DFT results

Calculations on the (10-10) surface of Ta₂Nb intermetallic (P-3m1) (12.0 Å thick) with PBEsol yield a share of 589 nm light that the free film absorbs of 20.33 % and a share of 193 nm light that the free film absorbs of 17.23 %.